Calculations on trigonal PbAl₃Te₄ in P-3m1 with r2SCAN+rVV10 yield a ΔHf of -0.39 eV per atom.